## boron phosphide (BP) [P6̄m2, No. 187]
GFN1-xTB (tight binding) results
minimum optical phonon frequency ω_min at the Γ point (imaginary modes negative): -263.3 cm^-1

## Ca2PdPtH8 [C2/m]
r2SCAN0 results
computed energy band gap: 2.7 eV

## Ca₂PtAuP₂ [P6̄m2, No. 187], biaxial ε∥ = +1.5%, (001) plane
optPBE-vdW results
volume: 21 Å3/atom

## Rb2PdTe2 [Immm]
DFT-PBEsol results
remark: doubtful: two programs disagree under PBEsol
E_form: -0.8 eV/atom

## BiSbSeTe₂ [R3̄m, No. 166]
SCAN+rVV10 results
volume: 32 Å3/atom

## MgPb₄S₅ [Immm, No. 71]
DFT-r2SCAN results
average electron effective mass: 0.24 m₀

## TiNi₂Si [P6₃/mmc, No. 194]
DFT-PBEsol results
elastic stiffness c33: 347.8 GPa
elastic stiffness c44: 88.28 GPa
polycrystalline Poisson's ratio ν (Hill average): 0.280
longitudinal sound velocity vl (polycrystalline): 7.188 km s⁻¹
vt (polycrystal): 3.971 km s⁻¹
Debye temperature derived from elastic moduli: 571.8 K

## HfCu₂ [P6/mmm, No. 191], (0001) plane strained biaxially by +2.25%, remaining dimensions unchanged
SG4 results
remark: doubtful
E_strain: 15.43 meV/atom

## CaCuTeF [P4/nmm, No. 129], biaxial ε∥ = +1.5%, (001) plane
r2SCANh results
volume: 19 Å3/atom

## Zr2N [R-3m]
DFT-PBEsol results
basal-plane resistivity scaling figure of merit (ρ0λ): 11.10 10⁻¹⁶ Ω m²
ρ × λ parallel to the c axis: 9.251 10⁻¹⁶ Ω m²

## GaAl₂BN₄ [I4̄2m, No. 121], biaxial ε∥ = -3%, (001) plane
HSE06+BSE results
n(589 nm) with excitonic effects: 2.275

## Ca₄Po₃Te [Pm3̄m, No. 221]
DFT (LDA) results
volume: 32 Å3/atom

## TaRu₃Ge₂ [P4/mmm, No. 123]
PET-OMat-S (machine-learned potential) results
minimum optical phonon frequency ω_min at the Γ point (imaginary modes negative): 56.44 cm^-1

## CsBeBrCl₂ [Cc, No. 9], uniaxial [100] strain of +1.2%
DFT-r2SCAN results
first-shell Cs bond distance (max.): 3.682 Å
mean ε_trans: -0.125 %

## BaSr [P-3m1]
DFT-r2SCAN results
volume: 61 Å3/atom

## Mo3Nb3Pt2 [R32]
DFT-PBEsol results
arithmetic mean of the Voigt and Reuss shear moduli: 97.88 GPa
aggregate Young's modulus Y (VRH): 259.8 GPa
elastic stiffness c11: 379.2 GPa
elastic stiffness c12: 181.5 GPa
elastic stiffness c13: 198.1 GPa
elastic stiffness c33: 342.8 GPa

## TaIrRhNi [Pmmm, No. 47]
SevenNet-l3i5 (machine-learned potential) results
minimum optical phonon frequency ω_min at the Γ point (imaginary modes negative): 84.78 cm^-1

## CaRuRhP₂ [I4̄m2, No. 119]
HSE03 results
volume: 16 Å3/atom

## Tl₂BiOF₅ [I4mm, No. 107], in the Cs₂BiOF₅ lattice
SevenNet-0 (machine-learned potential) results
remark: without LO-TO splitting
highest Γ-point phonon frequency: 608 cm^-1

## TaNb [Cmme]
DFT-PBEsol results
electronic DOS in a window of about ±0.2 eV centered on the Fermi energy: 1.433 states/eV per atom
average Fermi velocity: 4.439 10⁵ m/s
free-carrier plasma energy averaged over all directions: 8.371 eV
direction-averaged ρλ: 4.375 10⁻¹⁶ Ω m²

## Pd3Al [I4/mcm]
HSEsol+SOC results
computed energy band gap: 0.0 eV

## Hg₄SSeTe₂ [I4̄2m, No. 121], uniaxial [110] strain of -2.4%
DFT-PBEsol results
remark: without LO-TO splitting
highest Γ-point phonon frequency: 239 cm^-1

## In₃Al₄Sb₇ [R3m, No. 160]
DFT-r2SCAN results
density: 4.864 g/cc
mean NN distance: 2.705 Å
a: 4.480 Å
cell length c: 76.89 Å
mean bond length between the Sb site and its 4 nearest neighbours: 2.745 Å

## Sn3SeTe2 [P-3m1], on the lattice of Pb3SeTe2
DFT-r2SCAN results
computed min. direct gap: 0.206 eV

## Mg3ZnO4 [Cmmm], +3.6% biaxial strain in the (001) plane
DFT-PBEsol results
E_strain: 24.83 meV/atom
average in-plane stress (σxx + σyy)/2 (tensile > 0): 11.64 GPa

## SrMoS₄ [I4₁/a, No. 88]
DFT-r2SCAN results
minimum optical phonon frequency ω_min at the Γ point (imaginary modes negative): 28.83 cm^-1

## NbAg₂Au₂ [Cm, No. 8]
PET-OMat-S (machine-learned potential) results
E_form: 0.1 eV/atom

## NaO₂F₂ [C2/m, No. 12]
DFT-PBEsol results
volume: 13 Å3/atom

## AlB4P3As2 [R3m]
DFT-r2SCAN results
average electron effective mass: 0.32 m₀

## Mg₂CdHgTe₄ [P3m1, No. 156], biaxial ε∥ = +2%, (0001) plane
DFT-HSE06 results
out-of-plane strain ε⊥ for the (0001) orientation: -1.507 %

## B20 nickel monosilicide [P2₁3, No. 198], (001) plane strained biaxially by -3%, remaining dimensions unchanged
DFT-r2SCAN results
electronic DOS in a window of about ±0.2 eV centered on the Fermi energy: 0.278 states/eV per atom
E_strain: 29.10 meV/atom
average in-plane stress (σxx + σyy)/2 (tensile > 0): -14.97 GPa

## TaRh [P4/nmm]
DFT-PBEsol results
volume: 16 Å3/atom